Computed values

1. InGaZnO4 (amorphous, quench rate = 270 K/ps), In atom (neighbours O at 2.07, 2.07, 2.07, 2.18 and 2.25 Å; nearest metal Ga at 2.96 Å; 6.23 Å from the defect) at an O vacancy holding one H (charge 0; as H on metal; the missing O was bonded to 2 In and 2 Zn; nearest metals Zn at 1.7 Å, Zn at 1.7 Å, In at 2.7 Å, Ga at 3.0 Å and In at 3.2 Å): LAK on r2SCAN geometries (remark: not checked against measurements; a learned potential made the glass; the structure isn't a minimum in HSE06; it may ionize in a larger cell; the isotropic part lacks core polarization; this form is never the stable one in HSE06) isotropic hyperfine parameter a for In-115 68.8 MHz, ¹¹⁵In hyperfine coupling tensor principal component (smallest in magnitude) 66.3 MHz, A_mid(¹¹⁵In) (hyperfine principal value of intermediate magnitude) 66.9 MHz, largest-magnitude eigenvalue of the In-115 hyperfine matrix 73.3 MHz
2. a-In–Ga–Zn–O with cation ratio In:Ga:Zn = 3:1:1, In atom (neighbours O at 2.02, 2.05, 2.09 and 2.14 Å; nearest metal In at 3.14 Å; 2.15 Å from the defect) at an O vacancy (charge +1; the missing O was bonded to 4 In; nearest metals In at 2.2 Å, In at 2.2 Å, In at 2.3 Å, In at 2.3 Å and Ga at 3.8 Å): HSE06 on r2SCAN geometries (remark: not checked against measurements; a learned potential made the glass; it may ionize in a larger cell; this method's Ga and In couplings were 30 to 70% too small in two measured radicals; the isotropic part lacks core polarization; this form is never the stable one in HSE06) isotropic hyperfine parameter a for In-115 108 MHz, ¹¹⁵In hyperfine coupling tensor principal component (smallest in magnitude) 101 MHz, A_mid(¹¹⁵In) (hyperfine principal value of intermediate magnitude) 102 MHz, largest-magnitude eigenvalue of the In-115 hyperfine matrix 121 MHz
3. a-In–Ga–Zn–O with cation ratio In:Ga:Zn = 5:1:3, In atom (neighbours O at 2.11, 2.14, 2.15, 2.21 and 2.48 Å; nearest metal Zn at 3.04 Å; 2.09 Å from the defect) at an O vacancy (charge +1; the missing O was bonded to 3 In and 1 Zn; nearest metals Zn at 1.8 Å, In at 2.1 Å, In at 2.2 Å, In at 2.8 Å and Zn at 3.0 Å): DFT-r2SCAN (remark: not checked against measurements; a learned potential made the glass; it may ionize in a larger cell; this method's Ga and In couplings were 30 to 70% too small in two measured radicals; the isotropic part lacks core polarization; this form is never the stable one in HSE06) isotropic hyperfine parameter a for In-115 1478 MHz, ¹¹⁵In hyperfine coupling tensor principal component (smallest in magnitude) 1443 MHz, A_mid(¹¹⁵In) (hyperfine principal value of intermediate magnitude) 1446 MHz, largest-magnitude eigenvalue of the In-115 hyperfine matrix 1545 MHz
4. a-In–Ga–Zn–O with cation ratio In:Ga:Zn = 2:1:2, In atom (neighbours O at 2.04, 2.08, 2.13, 2.16 and 2.18 Å; nearest metal Zn at 3.01 Å; 4.5 Å from the defect) at interstitial H (charge 0; as H on metal; nearest metals Zn at 1.7 Å, Ga at 3.0 Å, Zn at 3.4 Å, In at 3.4 Å and In at 3.5 Å): DFT-r2SCAN (remark: a learned potential made the glass; the structure isn't a minimum in HSE06; this method's Ga and In couplings were 30 to 70% too small in two measured radicals; the isotropic part lacks core polarization; this form is never the stable one in HSE06) isotropic hyperfine parameter a for In-115 -35.5 MHz, ¹¹⁵In hyperfine coupling tensor principal component (smallest in magnitude) -32.4 MHz, A_mid(¹¹⁵In) (hyperfine principal value of intermediate magnitude) -36.7 MHz, largest-magnitude eigenvalue of the In-115 hyperfine matrix -37.5 MHz
5. a-In–Ga–Zn–O with cation ratio In:Ga:Zn = 2:3:1, In atom (neighbours O at 2.02, 2.05, 2.06 and 2.13 Å; nearest metal Ga at 3.24 Å; 2.78 Å from the defect) at an O vacancy (charge +1; the missing O was bonded to 2 In and 2 Ga; nearest metals Ga at 1.9 Å, In at 2.3 Å, Ga at 2.5 Å, In at 2.8 Å and In at 3.6 Å): DFT-r2SCAN (remark: not checked against measurements; a learned potential made the glass; it may ionize in a larger cell; this method's Ga and In couplings were 30 to 70% too small in two measured radicals; the isotropic part lacks core polarization; this form is never the stable one in HSE06) isotropic hyperfine parameter a for In-115 103 MHz, ¹¹⁵In hyperfine coupling tensor principal component (smallest in magnitude) 99.0 MHz, A_mid(¹¹⁵In) (hyperfine principal value of intermediate magnitude) 101 MHz, largest-magnitude eigenvalue of the In-115 hyperfine matrix 108 MHz
6. amorphous indium-zinc oxide (2:1 In:Zn), In atom (neighbours O at 2.08, 2.11, 2.19, 2.20, 2.34 and 2.35 Å; nearest metal In at 3.12 Å; 6.65 Å from the defect) at an O vacancy holding one H (charge 0; as H on metal; the missing O was bonded to 4 In; nearest metals In at 2.0 Å, In at 2.2 Å, In at 2.2 Å, In at 2.7 Å and Zn at 3.6 Å): LAK on r2SCAN geometries (remark: not checked against measurements; a learned potential made the glass; it may ionize in a larger cell; the isotropic part lacks core polarization; this form is never the stable one in HSE06) isotropic hyperfine parameter a for In-115 89.0 MHz, ¹¹⁵In hyperfine coupling tensor principal component (smallest in magnitude) 86.0 MHz, A_mid(¹¹⁵In) (hyperfine principal value of intermediate magnitude) 86.0 MHz, largest-magnitude eigenvalue of the In-115 hyperfine matrix 94.0 MHz
7. amorphous In-Ga-Zn oxide (In:Ga:Zn = 4:1:1), In atom (neighbours O at 2.15, 2.18, 2.19, 2.23, 2.23 and 2.32 Å; nearest metal Zn at 3.15 Å; 3.06 Å from the defect) at interstitial H (charge 0; as H on metal; nearest metals Zn at 2.0 Å, In at 2.2 Å, Zn at 2.6 Å, In at 2.8 Å and In at 3.1 Å): DFT-r2SCAN (remark: a learned potential made the glass; the structure isn't a minimum in HSE06; this method's Ga and In couplings were 30 to 70% too small in two measured radicals; the isotropic part lacks core polarization; this form is never the stable one in HSE06) isotropic hyperfine parameter a for In-115 -29.0 MHz, ¹¹⁵In hyperfine coupling tensor principal component (smallest in magnitude) -28.1 MHz, A_mid(¹¹⁵In) (hyperfine principal value of intermediate magnitude) -29.2 MHz, largest-magnitude eigenvalue of the In-115 hyperfine matrix -29.7 MHz
8. amorphous indium-gallium oxide (2:1 In:Ga), In atom (neighbours O at 2.02, 2.03, 2.11, 2.36 and 2.51 Å; nearest metal Ga at 3.18 Å; 2.6 Å from the defect) at an O vacancy (charge +1; the missing O was bonded to 1 In and 2 Ga; nearest metals Ga at 2.1 Å, Ga at 2.5 Å, In at 2.6 Å, In at 3.3 Å and Ga at 3.3 Å): HSE06 on r2SCAN geometries (remark: not checked against measurements; a learned potential made the glass; it may ionize in a larger cell; this method's Ga and In couplings were 30 to 70% too small in two measured radicals; the isotropic part lacks core polarization; this form is never the stable one in HSE06) isotropic hyperfine parameter a for In-115 193 MHz, ¹¹⁵In hyperfine coupling tensor principal component (smallest in magnitude) 190 MHz, A_mid(¹¹⁵In) (hyperfine principal value of intermediate magnitude) 191 MHz, largest-magnitude eigenvalue of the In-115 hyperfine matrix 198 MHz
9. a-In–Ga–Zn–O with cation ratio In:Ga:Zn = 1:3:2, In atom (neighbours O at 2.13, 2.16, 2.17 and 2.37 Å; nearest metal Ga at 3.19 Å; 2.07 Å from the defect) with the most spin in its sphere at an O vacancy (charge +1; the missing O was bonded to 1 In and 2 Ga; nearest metals In at 2.1 Å, Ga at 2.1 Å, Ga at 2.8 Å, Ga at 3.2 Å and Ga at 3.3 Å): DFT-r2SCAN (remark: not checked against measurements; a learned potential made the glass; it may ionize in a larger cell; this method's Ga and In couplings were 30 to 70% too small in two measured radicals; the isotropic part lacks core polarization; this form is never the stable one in HSE06) isotropic hyperfine parameter a for In-115 4822 MHz, ¹¹⁵In hyperfine coupling tensor principal component (smallest in magnitude) 4773 MHz, A_mid(¹¹⁵In) (hyperfine principal value of intermediate magnitude) 4777 MHz, largest-magnitude eigenvalue of the In-115 hyperfine matrix 4915 MHz
10. a-In–Ga–Zn–O with cation ratio In:Ga:Zn = 1:2:1, In atom (neighbours O at 2.07, 2.09, 2.12 and 2.23 Å; nearest metal Ga at 2.87 Å; 1.93 Å from the defect) at an O vacancy (charge +1; the missing O was bonded to 1 In, 2 Ga and 1 Zn; nearest metals Ga at 1.8 Å, In at 1.9 Å, Ga at 2.1 Å, Zn at 2.5 Å and Zn at 3.5 Å): HSE06 on r2SCAN geometries (remark: not checked against measurements; a learned potential made the glass; this method's Ga and In couplings were 30 to 70% too small in two measured radicals; the isotropic part lacks core polarization; this form is never the stable one in HSE06) isotropic hyperfine parameter a for In-115 1259 MHz, ¹¹⁵In hyperfine coupling tensor principal component (smallest in magnitude) 1174 MHz, A_mid(¹¹⁵In) (hyperfine principal value of intermediate magnitude) 1180 MHz, largest-magnitude eigenvalue of the In-115 hyperfine matrix 1424 MHz
11. a-In–Ga–Zn–O with cation ratio In:Ga:Zn = 1:3:6, In atom (neighbours O at 2.12, 2.13, 2.18, 2.24, 2.25 and 2.33 Å; nearest metal Zn at 2.94 Å; 4.27 Å from the defect) at an O vacancy (charge +1; the missing O was bonded to 1 Ga and 3 Zn; nearest metals Ga at 1.7 Å, Zn at 2.1 Å, Zn at 2.4 Å, Zn at 2.7 Å and Zn at 3.3 Å): HSE06 on r2SCAN geometries (remark: not checked against measurements; a learned potential made the glass; this method's Ga and In couplings were 30 to 70% too small in two measured radicals; the isotropic part lacks core polarization; this form is never the stable one in HSE06) isotropic hyperfine parameter a for In-115 115 MHz, ¹¹⁵In hyperfine coupling tensor principal component (smallest in magnitude) 112 MHz, A_mid(¹¹⁵In) (hyperfine principal value of intermediate magnitude) 113 MHz, largest-magnitude eigenvalue of the In-115 hyperfine matrix 120 MHz
12. a-In–Ga–Zn–O with cation ratio In:Ga:Zn = 3:1:2, In atom (neighbours O at 2.09, 2.12, 2.15, 2.16 and 2.16 Å; nearest metal In at 3.17 Å; 5.38 Å from the defect) at an O vacancy (charge +1; the missing O was bonded to 1 In, 2 Ga and 1 Zn; nearest metals In at 1.8 Å, Ga at 2.1 Å, Zn at 2.1 Å, Ga at 2.2 Å and In at 3.8 Å): HSE06 on r2SCAN geometries (remark: not checked against measurements; a learned potential made the glass; it may ionize in a larger cell; this method's Ga and In couplings were 30 to 70% too small in two measured radicals; the isotropic part lacks core polarization; this form is never the stable one in HSE06) isotropic hyperfine parameter a for In-115 112 MHz, ¹¹⁵In hyperfine coupling tensor principal component (smallest in magnitude) 110 MHz, A_mid(¹¹⁵In) (hyperfine principal value of intermediate magnitude) 111 MHz, largest-magnitude eigenvalue of the In-115 hyperfine matrix 116 MHz
13. amorphous indium-gallium oxide (1:2 In:Ga), In atom (neighbours O at 2.09, 2.18, 2.20 and 2.42 Å; nearest metal Ga at 3.09 Å; 2.07 Å from the defect) with the most spin in its sphere at an O vacancy (charge +1; the missing O was bonded to 1 In and 2 Ga; nearest metals In at 2.1 Å, Ga at 2.3 Å, Ga at 2.4 Å, In at 3.1 Å and Ga at 3.5 Å): LAK on r2SCAN geometries (remark: not checked against measurements; a learned potential made the glass; the isotropic part lacks core polarization; this form is never the stable one in HSE06) isotropic hyperfine parameter a for In-115 6302 MHz, ¹¹⁵In hyperfine coupling tensor principal component (smallest in magnitude) 6209 MHz, A_mid(¹¹⁵In) (hyperfine principal value of intermediate magnitude) 6215 MHz, largest-magnitude eigenvalue of the In-115 hyperfine matrix 6481 MHz
14. a-In–Ga–Zn–O with cation ratio In:Ga:Zn = 2:1:1, In atom (neighbours O at 2.09, 2.12, 2.19, 2.24 and 2.33 Å; H at 2.07 Å; nearest metal Zn at 3.05 Å; 2.07 Å from the defect) at interstitial H (charge 0; as H on metal; nearest metals Zn at 1.7 Å, In at 2.1 Å, Zn at 2.6 Å, In at 2.8 Å and In at 3.0 Å): HSE06 on r2SCAN geometries (remark: a learned potential made the glass; the structure isn't a minimum in HSE06; this method's Ga and In couplings were 30 to 70% too small in two measured radicals; the isotropic part lacks core polarization; this form is never the stable one in HSE06) isotropic hyperfine parameter a for In-115 -162 MHz, ¹¹⁵In hyperfine coupling tensor principal component (smallest in magnitude) -140 MHz, A_mid(¹¹⁵In) (hyperfine principal value of intermediate magnitude) -172 MHz, largest-magnitude eigenvalue of the In-115 hyperfine matrix -176 MHz
15. amorphous indium-zinc oxide (1:1 In:Zn), In atom (neighbours O at 2.14, 2.22, 2.23, 2.24, 2.26 and 2.29 Å; nearest metal Zn at 2.91 Å; 4.82 Å from the defect) at an O vacancy (charge +1; the missing O was bonded to 1 In and 2 Zn; nearest metals Zn at 1.7 Å, Zn at 1.9 Å, In at 2.4 Å, In at 3.4 Å and Zn at 3.6 Å): DFT-r2SCAN (remark: not checked against measurements; a learned potential made the glass; it may ionize in a larger cell; this method's Ga and In couplings were 30 to 70% too small in two measured radicals; the isotropic part lacks core polarization; this form is never the stable one in HSE06) isotropic hyperfine parameter a for In-115 113 MHz, ¹¹⁵In hyperfine coupling tensor principal component (smallest in magnitude) 112 MHz, A_mid(¹¹⁵In) (hyperfine principal value of intermediate magnitude) 112 MHz, largest-magnitude eigenvalue of the In-115 hyperfine matrix 115 MHz
16. a-In–Ga–Zn–O with cation ratio In:Ga:Zn = 1:1:2, In atom (neighbours O at 2.10, 2.11, 2.13, 2.16 and 2.18 Å; nearest metal Zn at 3.04 Å; 4.44 Å from the defect) at an O vacancy (charge +1; the missing O was bonded to 2 In and 2 Zn; nearest metals Zn at 1.8 Å, In at 2.2 Å, In at 2.5 Å, Zn at 2.6 Å and Ga at 3.3 Å): LAK on r2SCAN geometries (remark: not checked against measurements; a learned potential made the glass; the isotropic part lacks core polarization; this form is never the stable one in HSE06) isotropic hyperfine parameter a for In-115 54.0 MHz, ¹¹⁵In hyperfine coupling tensor principal component (smallest in magnitude) 52.8 MHz, A_mid(¹¹⁵In) (hyperfine principal value of intermediate magnitude) 53.0 MHz, largest-magnitude eigenvalue of the In-115 hyperfine matrix 56.0 MHz
17. a-In–Ga–Zn–O with cation ratio In:Ga:Zn = 1:1:4, In atom (neighbours O at 2.10, 2.11, 2.12, 2.16 and 2.20 Å; nearest metal Zn at 3.03 Å; 5.16 Å from the defect) at an O vacancy (charge +1; the missing O was bonded to 1 In, 1 Ga and 2 Zn; nearest metals Ga at 1.8 Å, Zn at 2.0 Å, In at 2.5 Å, Zn at 2.6 Å and Ga at 3.2 Å): LAK on r2SCAN geometries (remark: not checked against measurements; a learned potential made the glass; the isotropic part lacks core polarization; this form is never the stable one in HSE06) isotropic hyperfine parameter a for In-115 31.4 MHz, ¹¹⁵In hyperfine coupling tensor principal component (smallest in magnitude) 30.1 MHz, A_mid(¹¹⁵In) (hyperfine principal value of intermediate magnitude) 30.3 MHz, largest-magnitude eigenvalue of the In-115 hyperfine matrix 33.8 MHz
18. amorphous indium-zinc oxide (1:3 In:Zn), In atom (neighbours O at 2.15, 2.20, 2.23, 2.31, 2.31 and 2.42 Å; nearest metal Zn at 2.99 Å; 2.22 Å from the defect) at an O vacancy (charge +1; the missing O was bonded to 1 In and 3 Zn; nearest metals Zn at 1.9 Å, Zn at 2.0 Å, Zn at 2.1 Å, In at 2.2 Å and Zn at 3.1 Å): LAK on r2SCAN geometries (remark: not checked against measurements; a learned potential made the glass; it may ionize in a larger cell; the isotropic part lacks core polarization; this form is never the stable one in HSE06) isotropic hyperfine parameter a for In-115 211 MHz, ¹¹⁵In hyperfine coupling tensor principal component (smallest in magnitude) 194 MHz, A_mid(¹¹⁵In) (hyperfine principal value of intermediate magnitude) 194 MHz, largest-magnitude eigenvalue of the In-115 hyperfine matrix 245 MHz
19. amorphous indium-zinc oxide (5:1 In:Zn), In atom (neighbours O at 2.12, 2.13, 2.13, 2.15 and 2.18 Å; nearest metal Zn at 2.98 Å; 4.74 Å from the defect) at an O vacancy (charge +1; the missing O was bonded to 1 In and 2 Zn; nearest metals In at 1.7 Å, Zn at 2.1 Å, Zn at 2.7 Å, In at 3.6 Å and In at 3.6 Å): DFT-r2SCAN (remark: not checked against measurements; a learned potential made the glass; this method's Ga and In couplings were 30 to 70% too small in two measured radicals; the isotropic part lacks core polarization; this form is never the stable one in HSE06) isotropic hyperfine parameter a for In-115 72.4 MHz, ¹¹⁵In hyperfine coupling tensor principal component (smallest in magnitude) 69.7 MHz, A_mid(¹¹⁵In) (hyperfine principal value of intermediate magnitude) 70.0 MHz, largest-magnitude eigenvalue of the In-115 hyperfine matrix 77.6 MHz
20. a-In–Ga–Zn–O with cation ratio In:Ga:Zn = 3:2:1, In atom (neighbours O at 2.10, 2.11, 2.13, 2.19, 2.25 and 2.29 Å; nearest metal Ga at 3.07 Å; 4.93 Å from the defect) at an O vacancy (charge +1; the missing O was bonded to 1 In, 1 Ga and 1 Zn; nearest metals Ga at 1.9 Å, Zn at 2.5 Å, In at 2.6 Å, In at 3.1 Å and Ga at 3.4 Å): LAK on r2SCAN geometries (remark: not checked against measurements; a learned potential made the glass; it may ionize in a larger cell; the isotropic part lacks core polarization; this form is never the stable one in HSE06) isotropic hyperfine parameter a for In-115 64.8 MHz, ¹¹⁵In hyperfine coupling tensor principal component (smallest in magnitude) 62.9 MHz, A_mid(¹¹⁵In) (hyperfine principal value of intermediate magnitude) 63.1 MHz, largest-magnitude eigenvalue of the In-115 hyperfine matrix 68.2 MHz
21. amorphous indium-gallium oxide (1:1 In:Ga), In atom (neighbours O at 2.04, 2.05 and 2.11 Å; nearest metal Ga at 3.02 Å; 1.97 Å from the defect) at an O vacancy holding one H (charge 0; as H on metal; the missing O was bonded to 3 Ga; nearest metals Ga at 1.8 Å, In at 2.0 Å, Ga at 2.7 Å, Ga at 3.3 Å and Ga at 3.4 Å): HSE06 on r2SCAN geometries (remark: not checked against measurements; a learned potential made the glass; this method's Ga and In couplings were 30 to 70% too small in two measured radicals; the isotropic part lacks core polarization; this form is never the stable one in HSE06) isotropic hyperfine parameter a for In-115 843 MHz, ¹¹⁵In hyperfine coupling tensor principal component (smallest in magnitude) 763 MHz, A_mid(¹¹⁵In) (hyperfine principal value of intermediate magnitude) 773 MHz, largest-magnitude eigenvalue of the In-115 hyperfine matrix 994 MHz
22. amorphous In-Ga-Zn oxide (In:Ga:Zn = 4:2:3), In atom (neighbours O at 2.04, 2.13, 2.14 and 2.15 Å; nearest metal Ga at 2.90 Å; 1.95 Å from the defect) at an O vacancy (charge +1; the missing O was bonded to 1 In, 1 Ga and 1 Zn; nearest metals Ga at 1.7 Å, In at 2.0 Å, Zn at 2.3 Å, In at 3.2 Å and Zn at 3.4 Å): HSE06 on r2SCAN geometries (remark: not checked against measurements; a learned potential made the glass; this method's Ga and In couplings were 30 to 70% too small in two measured radicals; the isotropic part lacks core polarization; this form is never the stable one in HSE06) isotropic hyperfine parameter a for In-115 762 MHz, ¹¹⁵In hyperfine coupling tensor principal component (smallest in magnitude) 709 MHz, A_mid(¹¹⁵In) (hyperfine principal value of intermediate magnitude) 710 MHz, largest-magnitude eigenvalue of the In-115 hyperfine matrix 868 MHz
23. a-In–Ga–Zn–O with cation ratio In:Ga:Zn = 2:1:3, In atom (neighbours O at 2.11, 2.19, 2.22, 2.23, 2.24 and 2.35 Å; nearest metal Ga at 3.00 Å; 6.24 Å from the defect) at an O vacancy holding one H (charge 0; as H on metal; the missing O was bonded to 3 In and 1 Zn; nearest metals In at 2.0 Å, In at 2.1 Å, Zn at 2.4 Å, Zn at 3.2 Å and Zn at 3.2 Å): DFT-r2SCAN (remark: not checked against measurements; a learned potential made the glass; it may ionize in a larger cell; this method's Ga and In couplings were 30 to 70% too small in two measured radicals; the isotropic part lacks core polarization; this form is never the stable one in HSE06) isotropic hyperfine parameter a for In-115 75.3 MHz, ¹¹⁵In hyperfine coupling tensor principal component (smallest in magnitude) 75.1 MHz, A_mid(¹¹⁵In) (hyperfine principal value of intermediate magnitude) 75.2 MHz, largest-magnitude eigenvalue of the In-115 hyperfine matrix 75.5 MHz
24. amorphous In-Zn oxide (In:Zn = 1:5), In atom (neighbours O at 2.06, 2.19, 2.21 and 2.28 Å; nearest metal Zn at 2.79 Å; 1.96 Å from the defect) with the most spin in its sphere at an O vacancy (charge +1; the missing O was bonded to 2 In and 2 Zn; nearest metals In at 2.0 Å, Zn at 2.1 Å, In at 2.5 Å, Zn at 2.6 Å and Zn at 3.4 Å): HSE06 on r2SCAN geometries (remark: not checked against measurements; a learned potential made the glass; it may ionize in a larger cell; this method's Ga and In couplings were 30 to 70% too small in two measured radicals; the isotropic part lacks core polarization; this form is never the stable one in HSE06) isotropic hyperfine parameter a for In-115 4145 MHz, ¹¹⁵In hyperfine coupling tensor principal component (smallest in magnitude) 4063 MHz, A_mid(¹¹⁵In) (hyperfine principal value of intermediate magnitude) 4068 MHz, largest-magnitude eigenvalue of the In-115 hyperfine matrix 4305 MHz